First-principles data

Formula  Symmetry  System  Method  Remark  Energy of the lowest plasmon for the best-conducting or the mean polarisation [eV]
Mg5Ti2Si2C  No. 164  -  r2SCAN, for the best-conducting or the mean polarisation  -  14.40
CaMg2Cd2  P4/mbm  wavelength: 633, thickness: 10  PBE, for the best-conducting or the mean polarisation  -  8.72
Sr2C6P  No. 187  -  r2SCAN+rVV10, for the best-conducting or the mean polarisation  above a zero of ε1 at 1.94 eV that is too damped to count  5.59
NaLiSn  No. 194  -  r2SCAN+rVV10, for the best-conducting or the mean polarisation  -  2.90
Th3C2As  No. 164  -  r2SCAN, for the best-conducting or the mean polarisation  above a zero of ε1 at 0.81 eV that is too damped to count  13.84
YMo2Si2C  P4/mmm  -  r2SCAN, for the best-conducting or the mean polarisation  -  18.22
LiMg4Au5Ge5  No. 82  wavelength: 633, thickness: 10  PBEsol, for the best-conducting or the mean polarisation  -  2.33
zinc monoarsenide  No. 216  -  r2SCAN+rVV10, for the best-conducting or the mean polarisation  -  3.09
YPd2Si2  I4/mmm  -  r2SCAN, for the best-conducting or the mean polarisation  -  15.98
Lu2SbO2  No. 139  -  r2SCAN+rVV10, for the best-conducting or the mean polarisation  -  2.37
Li2ZnAl2  R-3m  -  r2SCAN, for the best-conducting or the mean polarisation  -  13.66
BaAl4  No. 139  -  r2SCAN, for the best-conducting or the mean polarisation  above a zero of ε1 at 1.21 eV that is too damped to count  11.87
Ca4NiAu  No. 26  -  r2SCAN, for the best-conducting or the mean polarisation  -  4.52
SrPd2Tl2  No. 139  -  r2SCAN, for the best-conducting or the mean polarisation  -  9.92
CaCu4P2  R-3m  -  r2SCAN+rVV10, for the best-conducting or the mean polarisation  -  0.81
CsCl-type YPd  -  -  r2SCAN, for the best-conducting or the mean polarisation  above a zero of ε1 at 2.78 eV that is too damped to count  11.13